Within DFT-PBEsol, Ti3Ni3Al2 in Pm (-1% uniaxial strain along [001]) is found to have a maximum distance from Ti to its first-shell neighbors of 3.113 Å and a mean lateral strain ε_lat of 0.279 %.
HfTi2NbN4 in P2/m (at 8 GPa) was studied in DFT-PBEsol, where its maximum distance from Ti to its first-shell neighbors equals 2.111 Å and its volume change equals -2.501 %.
Within DFT-PBE, HfTiO4 in P2/c (-0.5% uniaxial strain along [001]) is found to have a maximum distance from Ti to its first-shell neighbors of 2.099 Å and a mean lateral strain ε_lat of 0.139 %.
Sr₃SnTi₂O₉ in Cmmm (biaxial ε_∥ = +2.4%, (001) plane) was studied in DFT-PBEsol, where its maximum distance from Ti to its first-shell neighbors equals 2.012 Å and its strain along the (001) plane normal equals -1.319 %.
Ti₂HfCN₂ in Imm2 was studied in DFT-PBEsol, where its maximum distance from Ti to its first-shell neighbors equals 2.211 Å.
Within DFT-PBEsol, Sr₂HfTiO₆ in Amm2 (biaxial ε_∥ = +2%, (001) plane) is found to have a maximum distance from Ti to its first-shell neighbors of 1.953 Å and a strain along the (001) plane normal of -1.471 %.
Ba₂ZrTiO₆ in Pmm2 (at p = 4 GPa) was studied in DFT-PBEsol, where its maximum distance from Ti to its first-shell neighbors equals 2.041 Å and its volume change equals -2.490 %.
CaPbTi2O5S in Amm2 (at 10 GPa) was studied in DFT-PBE, where its maximum distance from Ti to its first-shell neighbors equals 1.917 Å and its volume change equals -9.543 %.
Within DFT-r2SCAN, HfGe₂TiO₈ in C2/m (biaxial ε_∥ = +1%, (010) plane) is found to have a maximum distance from Ti to its first-shell neighbors of 2.049 Å and a strain along the (010) plane normal of -0.597 %.
TiW in Cmmm (biaxial ε_∥ = +1%, (001) plane) was studied in DFT-PBEsol, where its maximum distance from Ti to its first-shell neighbors equals 2.779 Å and its strain along the (001) plane normal equals -1.113 %.
ZrTi₆N₇ in C2/m (biaxial ε_∥ = +0.8%, (001) plane) was studied in DFT-r2SCAN, where its maximum distance from Ti to its first-shell neighbors equals 2.227 Å and its strain along the (001) plane normal equals -0.495 %.
Within DFT-r2SCAN, Ba₂TiSnO₆ in Pmm2 (-0.8% [001] uniaxial strain) is found to have a maximum distance from Ti to its first-shell neighbors of 2.042 Å and a mean lateral strain ε_lat of 0.180 %.
Within DFT-PBEsol, Ti₂GeSi₃ in C2 (biaxial ε_∥ = -4.5%, (001) plane) is found to have a maximum distance from Ti to its first-shell neighbors of 2.676 Å and a strain along the (001) plane normal of 1.398 %.
Within PBE+D3(BJ), TiF₂Br₂ in Cmmm (biaxial ε_∥ = +1.6%, (010) plane) is found to have a maximum distance from Ti to its first-shell neighbors of 1.987 Å and a strain along the (010) plane normal of -0.356 %.
HfZrTi₂O₈ in Pm (+0.75% [010] uniaxial strain) was studied in DFT-PBEsol, where its maximum distance from Ti to its first-shell neighbors equals 1.985 Å and its mean lateral strain ε_lat equals -0.076 %.
Ti₄MoAl₃ in Cm (biaxial ε_∥ = -3%, (100) plane) was studied in DFT-r2SCAN, where its maximum distance from Ti to its first-shell neighbors equals 3.175 Å and its strain along the (100) plane normal equals 3.531 %.
Within DFT-r2SCAN, Ti₃NbSi₂Ge₂ in Pmmm (at p = 8 GPa) is found to have a maximum distance from Ti to its first-shell neighbors of 2.918 Å and a volume change of -5.373 %.
Within DFT-PBEsol, TiSi₃O₈ in Cmmm is found to have a maximum distance from Ti to its first-shell neighbors of 1.946 Å.
Within DFT-PBE, ZrTi7N4 in Amm2 (-2% uniaxial strain along [001]) is found to have a maximum distance from Ti to its first-shell neighbors of 2.120 Å and a mean lateral strain ε_lat of 0.414 %.
HfNb₂TiO₈ in Pm (+2.4% [100] uniaxial strain) was studied in DFT-r2SCAN, where its maximum distance from Ti to its first-shell neighbors equals 2.042 Å and its mean lateral strain ε_lat equals -0.968 %.
HfTi₃O₈ in C222 (+2.4% [010] uniaxial strain) was studied in DFT (LDA), where its maximum distance from Ti to its first-shell neighbors equals 2.059 Å and its mean lateral strain ε_lat equals -0.715 %.
Within DFT-PBEsol, TiSi₂O₆ in C2 (biaxial ε_∥ = -1%, (100) plane) is found to have a maximum distance from Ti to its first-shell neighbors of 1.807 Å and a strain along the (100) plane normal of 0.281 %.
Zr₂TiPtSi₄ in Pm (biaxial ε_∥ = -2%, (001) plane) was studied in DFT-r2SCAN, where its maximum distance from Ti to its first-shell neighbors equals 3.229 Å and its strain along the (001) plane normal equals 2.555 %.
Within DFT-PBE, TiSi (titanium monosilicide) in Cmmm (+2% [100] uniaxial strain) is found to have a maximum distance from Ti to its first-shell neighbors of 2.806 Å and a mean lateral strain ε_lat of -0.866 %.
Within DFT-PBEsol, Ti₄MoN₅ in C2/m (biaxial ε_∥ = -2%, (001) plane) is found to have a maximum distance from Ti to its first-shell neighbors of 2.181 Å and a strain along the (001) plane normal of 1.465 %.
Within DFT-PBEsol, Ti₂N₂O in Cmc2₁ (+1% [100] uniaxial strain) is found to have a maximum distance from Ti to its first-shell neighbors of 1.916 Å and a mean lateral strain ε_lat of -0.444 %.
HfTiN2 in C2/m (+3% biaxial strain in the (100) plane) was studied in DFT-PBEsol, where its maximum distance from Ti to its first-shell neighbors equals 2.298 Å and its strain along the (100) plane normal equals -2.170 %.
Within DFT-r2SCAN, TiTaMo₄ in P2/m (biaxial ε_∥ = -1.5%, (001) plane) is found to have a maximum distance from Ti to its first-shell neighbors of 3.151 Å and a strain along the (001) plane normal of 1.681 %.
ZrTiO₄ (zirconium titanate) in Cmmm (biaxial ε_∥ = +0.5%, (001) plane) was studied in DFT-PBEsol, where its maximum distance from Ti to its first-shell neighbors equals 1.992 Å and its strain along the (001) plane normal equals -0.332 %.
TiTa in Cmmm (biaxial ε_∥ = +3%, (001) plane) was studied in DFT-PBEsol, where its maximum distance from Ti to its first-shell neighbors equals 2.891 Å and its strain along the (001) plane normal equals -3.834 %.
Within DFT-r2SCAN, orthorhombic Ti₃Sn (+1% [010] uniaxial strain) is found to have a maximum distance from Ti to its first-shell neighbors of 3.089 Å and a mean lateral strain ε_lat of -0.298 %.
TiNiGe₂Si₂ in C2 (at p = 5 GPa) was studied in DFT-PBEsol, where its maximum distance from Ti to its first-shell neighbors equals 2.730 Å and its volume change equals -3.637 %.